cubic NSc (space group Fm-3m), cleavage fracture on (211) planes, cleavage across an interplanar gap of 0.92 Å, exposing Sc and N atoms on each side
functional: r²SCAN
remark: not checked against measurements; may depend on the slab's thickness
relaxed work of separation (both faces together, in the 1×1 cell): 7.10 J/m²

diamond-cubic Ge (space group Fd-3m), substitutional Sb dopant neighboring a substitutional C dopant, at the measured lattice, charge +1, C3v symmetry, local vibrational mode: the highest of 2, 2-fold degenerate
functional: r²SCAN
harmonic wavenumber: 514 cm-1
harmonic wavenumber (64-site cell, one k-point): 525 cm-1
harmonic wavenumber (¹³C in place of ¹²C at the defect's C): 495 cm-1

Ti diffusion along the Σ5(310)[001] STGB in fcc Rh
functional: r²SCAN
remark: this method missed its lab check
energy of the substitutional Ti above the most stable state of Ti there: 0.00 eV
energy of the Ti interstitial or interstitialcy above the most stable state of Ti there: 1.12 eV

In-Zn-O in the amorphous phase (In:Zn at. ratio 5:1), O atom (bonded to 2 In and 1 Zn at 1.84 to 2.07 Å), quenched structure 4, no defects
functional: r²SCAN
remark: such values missed their lab check; a learned potential made the glass
quadrupole coupling C_Q of ¹⁷O: 4.06 MHz
field-gradient asymmetry η: 0.55

Al(111) slab with 1.5% in-plane biaxial compression
functional: GGA-PBEsol
work function: 4.18 eV

hydroxylated anatase TiO2(001) at a terminal OH coverage of 4.7 nm⁻², N atom (in C6H16N, which has no bond to the surface; bonded to H and 3 C; donating an H bond to O) of reacted NEt3 (turned into C6H16N (with H from the slab, with no bond to the surface)), θ = 0.78 nm⁻²
functional: r2SCAN+rVV10
remark: the real surface's full reconstruction is left out; other products may be lower
bond length N-H: 1.08 Å
shortest bond length N-C: 1.49 Å
longest bond length N-C: 1.50 Å
hydrogen-bond length from H to its acceptor (donated to O): 1.54 Å
height above the adsorbate-free surface's top heavy atom: 2.1 Å

planar-constrained hexagonal h-GaN with 8.33% of the cations replaced by Mg and 8.33% by Si, wz (0001) in-plane lattice, ε∥ = 0%, 1 SQS, Ga40Mg4Si4N48
functional: DFT-LDA
remark: not checked against measurements
energy relative to the wurtzite film: 537.7 meV per formula unit

SiH3N(CH3)2 adsorbed on Si-terminated MnP-type RhSi(011) (axes b < a < c) precovered with 3.8 CH2CHCH2 per nm², simulation cell of 1.58 nm² in the surface plane
functional: optB88-vdW//rev-vdW-DF2
remark: the same calculation in rev-vdW-DF2 missed its lab check on clean surfaces; the layer rearranges into a higher form than its reference, and a lower one may exist; an adsorbed state may be short-lived; it may split as it lands; the layer has a lower arrangement that the search missed
adsorption energy (negative if bound): -0.82 eV
change in adsorption energy from the clean surface (positive if weaker): 0.88 eV